First-principles data

Formula, Space group, Case, Method, Remark, Result
Ag2 Al1 Sc1, Fm3̄m, r2SCAN structure, DFT-PBEsol, -, "specific Sharvin conductance, (001) plane 0.522 ×10¹⁵ S/m²; specific Sharvin conductance, (110) plane 0.538 ×10¹⁵ S/m²; specific Sharvin conductance, (111) plane 0.575 ×10¹⁵ S/m²"
phi-AgIn₂, I4/mcm, r2SCAN structure, DFT (r2SCAN), -, "specific Sharvin conductance, (001) plane 0.805 ×10¹⁵ S/m²; specific Sharvin conductance, (100) plane 0.799 ×10¹⁵ S/m²; specific Sharvin conductance, (110) plane 0.737 ×10¹⁵ S/m²; specific Sharvin conductance, (101) plane 0.770 ×10¹⁵ S/m²; specific Sharvin conductance, (111) plane 0.787 ×10¹⁵ S/m²"
MoNi3, Pmmn, "r2SCAN structure, axes a < c < b", LAK, -, "specific Sharvin conductance, (001) plane 0.393 ×10¹⁵ S/m²; specific Sharvin conductance, (100) plane 0.471 ×10¹⁵ S/m²; specific Sharvin conductance, (010) plane 1.18 ×10¹⁵ S/m²; specific Sharvin conductance, (110) plane 0.818 ×10¹⁵ S/m²; specific Sharvin conductance, (101) plane 0.459 ×10¹⁵ S/m²; specific Sharvin conductance, (011) plane 0.817 ×10¹⁵ S/m²"
Pd4 Y3, R3̄, r2SCAN structure, LAK, -, "specific Sharvin conductance, (0001) plane 0.305 ×10¹⁵ S/m²; specific Sharvin conductance, (101̄0) plane 0.287 ×10¹⁵ S/m²; specific Sharvin conductance, (112̄0) plane 0.287 ×10¹⁵ S/m²; specific Sharvin conductance, (101̄1) plane 0.298 ×10¹⁵ S/m²"
vasilite (Pd₁₆S₇), -, r2SCAN structure, DFT (r2SCAN), -, "specific Sharvin conductance, (001) plane 0.275 ×10¹⁵ S/m²; specific Sharvin conductance, (110) plane 0.278 ×10¹⁵ S/m²; specific Sharvin conductance, (111) plane 0.273 ×10¹⁵ S/m²"
Cu4 Ge2 Hf3, P6̄2m, r2SCAN structure, DFT-PBEsol, -, "specific Sharvin conductance, (0001) plane 0.226 ×10¹⁵ S/m²; specific Sharvin conductance, (101̄0) plane 0.252 ×10¹⁵ S/m²; specific Sharvin conductance, (112̄0) plane 0.247 ×10¹⁵ S/m²; specific Sharvin conductance, (101̄1) plane 0.254 ×10¹⁵ S/m²"
Nb3Be2, P4/mbm, r2SCAN structure, r2SCAN + SOC, -, "specific Sharvin conductance, (001) plane 0.891 ×10¹⁵ S/m²; specific Sharvin conductance, (100) plane 0.732 ×10¹⁵ S/m²; specific Sharvin conductance, (110) plane 0.679 ×10¹⁵ S/m²; specific Sharvin conductance, (101) plane 0.877 ×10¹⁵ S/m²; specific Sharvin conductance, (111) plane 0.854 ×10¹⁵ S/m²"
Ge2 Ni1, Cmce, "r2SCAN structure, axes c < b < a", DFT (r2SCAN), -, "specific Sharvin conductance, (001) plane 0.637 ×10¹⁵ S/m²; specific Sharvin conductance, (100) plane 0.395 ×10¹⁵ S/m²; specific Sharvin conductance, (010) plane 0.638 ×10¹⁵ S/m²; specific Sharvin conductance, (110) plane 0.618 ×10¹⁵ S/m²; specific Sharvin conductance, (101) plane 0.623 ×10¹⁵ S/m²; specific Sharvin conductance, (011) plane 0.673 ×10¹⁵ S/m²"
Au2 Sr1, Imma, "r2SCAN structure, axes a < b < c", DFT (r2SCAN), -, "specific Sharvin conductance, (001) plane 0.396 ×10¹⁵ S/m²; specific Sharvin conductance, (100) plane 0.412 ×10¹⁵ S/m²; specific Sharvin conductance, (010) plane 0.293 ×10¹⁵ S/m²; specific Sharvin conductance, (110) plane 0.408 ×10¹⁵ S/m²; specific Sharvin conductance, (101) plane 0.414 ×10¹⁵ S/m²; specific Sharvin conductance, (011) plane 0.356 ×10¹⁵ S/m²"
C15 TiCr₂, -, -, DFT-PBEsol, not checked against measurements, "specific Sharvin conductance, (001) plane 0.614 ×10¹⁵ S/m²; specific Sharvin conductance, (110) plane 0.623 ×10¹⁵ S/m²; specific Sharvin conductance, (111) plane 0.617 ×10¹⁵ S/m²; ⟨G/A⟩ in the ballistic limit, averaged over all plane normals 0.622 ×10¹⁵ S/m²"
ScIrGe, Pnma, "r2SCAN structure, axes b < a < c", LAK, -, "specific Sharvin conductance, (001) plane 0.153 ×10¹⁵ S/m²; specific Sharvin conductance, (100) plane 0.116 ×10¹⁵ S/m²; specific Sharvin conductance, (010) plane 0.152 ×10¹⁵ S/m²; specific Sharvin conductance, (110) plane 0.142 ×10¹⁵ S/m²; specific Sharvin conductance, (101) plane 0.142 ×10¹⁵ S/m²; specific Sharvin conductance, (011) plane 0.162 ×10¹⁵ S/m²"
B1 Ta2, I4/mcm, r2SCAN structure, DFT-PBEsol, the lattice has imaginary phonons at 295 K in one or more functionals, "specific Sharvin conductance, (001) plane 0.807 ×10¹⁵ S/m²; specific Sharvin conductance, (100) plane 0.500 ×10¹⁵ S/m²; specific Sharvin conductance, (110) plane 0.486 ×10¹⁵ S/m²; specific Sharvin conductance, (101) plane 0.741 ×10¹⁵ S/m²; specific Sharvin conductance, (111) plane 0.685 ×10¹⁵ S/m²"
Lu3 Os1, Pnma, "r2SCAN structure, axes c < a < b", DFT (r2SCAN), -, "specific Sharvin conductance, (111) plane 0.219 ×10¹⁵ S/m²"
Cr3Si-type Nb₃Al, -, -, DFT (r2SCAN), not checked against measurements; the lattice has imaginary phonons at 295 K in one or more functionals, "specific Sharvin conductance, (001) plane 0.944 ×10¹⁵ S/m²; specific Sharvin conductance, (110) plane 1.00 ×10¹⁵ S/m²; specific Sharvin conductance, (111) plane 1.02 ×10¹⁵ S/m²; ⟨G/A⟩ in the ballistic limit, averaged over all plane normals 0.995 ×10¹⁵ S/m²"
LaNiIn, P-62m, r2SCAN structure, hybrid DFT (HSE06), -, "specific Sharvin conductance, (0001) plane 0.583 ×10¹⁵ S/m²; specific Sharvin conductance, (101̄0) plane 0.338 ×10¹⁵ S/m²; specific Sharvin conductance, (112̄0) plane 0.335 ×10¹⁵ S/m²; specific Sharvin conductance, (101̄1) plane 0.545 ×10¹⁵ S/m²"
Br1 Zr1, R3̄m, r2SCAN structure, hybrid DFT (HSE06), "without dispersion, so weakly bound layers or chains may lie too far apart; its Fermi surface is small, so slight doping could change this greatly; it has a gap, or nearly one, in some functional, so may be no metal", "specific Sharvin conductance, (0001) plane 0.00185 ×10¹⁵ S/m²; specific Sharvin conductance, (101̄0) plane 0.0213 ×10¹⁵ S/m²; specific Sharvin conductance, (112̄0) plane 0.0211 ×10¹⁵ S/m²; specific Sharvin conductance, (101̄1) plane 0.0212 ×10¹⁵ S/m²"
ScPdSi, Pnma, "r2SCAN structure, axes b < a < c", DFT-PBEsol, -, "specific Sharvin conductance, (111) plane 0.502 ×10¹⁵ S/m²"
Ni2 P1 Sn1, Pnma, "r2SCAN structure, axes b < c < a", DFT (r2SCAN), -, "specific Sharvin conductance, (111) plane 0.573 ×10¹⁵ S/m²"
Ge1 Hf1 Ir1, Pnma, "r2SCAN structure, axes b < a < c", LAK, -, "specific Sharvin conductance, (111) plane 0.379 ×10¹⁵ S/m²"
Ni3 Sn1, Pmmn, "r2SCAN structure, axes a < c < b", r2SCAN + SOC, -, "specific Sharvin conductance, (001) plane 0.748 ×10¹⁵ S/m²; specific Sharvin conductance, (100) plane 0.754 ×10¹⁵ S/m²; specific Sharvin conductance, (010) plane 0.654 ×10¹⁵ S/m²; specific Sharvin conductance, (110) plane 0.749 ×10¹⁵ S/m²; specific Sharvin conductance, (101) plane 0.804 ×10¹⁵ S/m²; specific Sharvin conductance, (011) plane 0.693 ×10¹⁵ S/m²"
B4 Ta3, Immm, "r2SCAN structure, axes a < b < c", r2SCAN + SOC, -, "specific Sharvin conductance, (111) plane 0.682 ×10¹⁵ S/m²"
alpha-LuAlB₄, -, "r2SCAN structure, axes c < a < b", hybrid DFT (HSE06), -, "specific Sharvin conductance, (001) plane 0.444 ×10¹⁵ S/m²; specific Sharvin conductance, (100) plane 0.254 ×10¹⁵ S/m²; specific Sharvin conductance, (010) plane 0.255 ×10¹⁵ S/m²; specific Sharvin conductance, (110) plane 0.254 ×10¹⁵ S/m²; specific Sharvin conductance, (101) plane 0.405 ×10¹⁵ S/m²; specific Sharvin conductance, (011) plane 0.432 ×10¹⁵ S/m²"
rock-salt YSe, Fm-3m, r2SCAN structure, DFT (r2SCAN), the lattice has imaginary phonons at 295 K in one or more functionals, "specific Sharvin conductance, (001) plane 0.644 ×10¹⁵ S/m²; specific Sharvin conductance, (110) plane 0.712 ×10¹⁵ S/m²; specific Sharvin conductance, (111) plane 0.736 ×10¹⁵ S/m²"
Mg2 Ni3 P1, R3̄m, -, DFT-PBEsol, not checked against measurements, "specific Sharvin conductance, (0001) plane 1.02 ×10¹⁵ S/m²; specific Sharvin conductance, (101̄0) plane 0.553 ×10¹⁵ S/m²; specific Sharvin conductance, (112̄0) plane 0.544 ×10¹⁵ S/m²; specific Sharvin conductance, (101̄1) plane 0.603 ×10¹⁵ S/m²; ⟨G/A⟩ in the ballistic limit, averaged over all plane normals 0.730 ×10¹⁵ S/m²"